Simulation summary

TiCu3Zn in Cmcm
functional: DFT-r2SCAN
average net Bader charge per Ti atom: 1.37 e
average net Bader charge per Cu atom: -0.46 e
average net Bader charge per Zn atom: 0.01 e

Nb3Cr2Ru in P4/mmm
functional: DFT-r2SCAN
average net Bader charge per Nb atom: 0.62 e
average net Bader charge per Cr atom: -0.32 e
average net Bader charge per Ru atom: -1.22 e

Ca7NbSi2N9 in P21/m
functional: DFT-r2SCAN
average net Bader charge per Ca atom: 1.48 e
average net Bader charge per Nb atom: 2.25 e
average net Bader charge per Si atom: 3.09 e
average net Bader charge per N atom: -2.08 e

Bi2CdO2Se2 in P42/nmc
functional: DFT-r2SCAN
average net Bader charge per Bi atom: 1.78 e
average net Bader charge per Cd atom: 0.79 e
average net Bader charge per O atom: -1.24 e
average net Bader charge per Se atom: -0.94 e

La3Zn2Ge4 in C2/m
functional: DFT-r2SCAN
average net Bader charge per La atom: 1.41 e
average net Bader charge per Zn atom: -0.01 e
average net Bader charge per Ge atom: -1.05 e

PbCuF6 in P-1
functional: r²SCAN+U
average net Bader charge per Pb atom: 2.53 e
average net Bader charge per Cu atom: 1.50 e
average net Bader charge per F atom: -0.67 e

KTlCr2O8 in P-3
functional: DFT-r2SCAN
average net Bader charge per K atom: 0.90 e
average net Bader charge per Tl atom: 1.83 e
average net Bader charge per Cr atom: 2.19 e
average net Bader charge per O atom: -0.89 e

CaLaCr2O6 in Pmn21
functional: r²SCAN+U
average net Bader charge per Ca atom: 1.61 e
average net Bader charge per La atom: 2.15 e
average net Bader charge per Cr atom: 1.97 e
average net Bader charge per O atom: -1.28 e

La2Mg17Ru4 in I-42m
functional: DFT-r2SCAN
average net Bader charge per La atom: 0.84 e
average net Bader charge per Mg atom: 1.15 e
average net Bader charge per Ru atom: -5.32 e

PtAuIn4 in P4/mmm
functional: DFT-r2SCAN
average net Bader charge per Pt atom: -1.35 e
average net Bader charge per Au atom: -1.15 e
average net Bader charge per In atom: 0.62 e

EuPd2 in Fd-3m
functional: DFT-r2SCAN
average net Bader charge per Eu atom: 1.26 e
average net Bader charge per Pd atom: -0.63 e

K3NaMg2F9 in P-3m1
functional: DFT-r2SCAN
average net Bader charge per K atom: 0.90 e
average net Bader charge per Na atom: 0.89 e
average net Bader charge per Mg atom: 1.79 e
average net Bader charge per F atom: -0.80 e

LaBi2 in Cmmm
functional: r²SCAN+rVV10
average net Bader charge per La atom: 1.43 e
average net Bader charge per Bi atom: -0.71 e

Rb2ThUN4 in P2/m
functional: DFT-r2SCAN
average net Bader charge per Rb atom: 0.76 e
average net Bader charge per Th atom: 2.38 e
average net Bader charge per U atom: 2.47 e
average net Bader charge per N atom: -1.59 e

Li2CdI4 in I-4
functional: r²SCAN+rVV10
average net Bader charge per Li atom: 0.89 e
average net Bader charge per Cd atom: 0.83 e
average net Bader charge per I atom: -0.65 e

Sc2HfNi4Si4 in Immm
functional: DFT-r2SCAN
average net Bader charge per Sc atom: 1.57 e
average net Bader charge per Hf atom: 1.61 e
average net Bader charge per Ni atom: -0.59 e
average net Bader charge per Si atom: -0.60 e

C14H20Co3N22O10 in P-1
functional: r²SCAN+rVV10
average net Bader charge per Co atom: 1.40 e
average net Bader charge per C atom: 0.98 e
average net Bader charge per O atom: -1.25 e
average net Bader charge per N atom: -0.40 e
average net Bader charge per H atom: 0.17 e

W3MoFe8 in P3m1
functional: DFT-r2SCAN
average net Bader charge per W atom: 0.21 e
average net Bader charge per Mo atom: 0.37 e
average net Bader charge per Fe atom: -0.12 e

Ta3V3Rh2 in R32
functional: DFT-r2SCAN
average net Bader charge per Ta atom: 0.55 e
average net Bader charge per V atom: 0.73 e
average net Bader charge per Rh atom: -1.92 e

Ni2RhGa in P4/mmm
functional: DFT-r2SCAN
average net Bader charge per Ni atom: -0.01 e
average net Bader charge per Rh atom: -0.54 e
average net Bader charge per Ga atom: 0.56 e

Ta2W4Mo in R-3m
functional: DFT-r2SCAN
average net Bader charge per Ta atom: 0.74 e
average net Bader charge per W atom: -0.29 e
average net Bader charge per Mo atom: -0.30 e

SrLaPdGe2 in C2/m
functional: DFT-r2SCAN
average net Bader charge per Sr atom: 1.32 e
average net Bader charge per La atom: 1.56 e
average net Bader charge per Pd atom: -0.93 e
average net Bader charge per Ge atom: -0.98 e

CoBe2 in Cmcm
functional: DFT-r2SCAN
average net Bader charge per Co atom: -3.01 e
average net Bader charge per Be atom: 1.50 e

Ta3Rh3Pd2 in Pmmm
functional: DFT-r2SCAN
average net Bader charge per Ta atom: 1.21 e
average net Bader charge per Rh atom: -0.70 e
average net Bader charge per Pd atom: -0.76 e